We ran PET-OMat-S (machine-learned potential) on a (100)-oriented surface of orthorhombic TaW (Cmmm, #65) (11.1 Å slab) and found that its surface energy per unit area is 3.3 J m-2.
We ran SevenNet-0 (machine-learned potential) on a (110)-oriented surface of cubic SrCd (Pm-3m, #221) (14.0 Å slab) and found that its surface energy per unit area is 0.3 J m-2.
When a (001)-oriented surface of monoclinic CuZnS4 (P21/c, #14) (8.9 Å slab) is calculated with PET-OMat-S (machine-learned potential), the surface energy per unit area is 0.2 J m-2.
We ran PET-OMAD-S (machine-learned potential) on the (001) surface of rock-salt RbH (Fm-3m) (11.9 Å film) and found that its surface energy per unit area is 0.1 J m-2.